Simulation summary

cubic Ir7Ta (Fm-3m) by PET-OMat-S (machine-learned potential) => lowest zone-center optical phonon frequency (negative if imaginary) 94.87 1/cm
monoclinic La2LiO6Ta (P2_1/c) by revPBE0 => bulk modulus B 99 GPa